Nd4Si3S12 (R3c): calculated and measured properties

### Density
| source | value | notes |
|---|---|---|
| r²SCAN | 4.09 g/cm³ | calculated |
| lab | 4.25 g/cm³ | rhombohedral |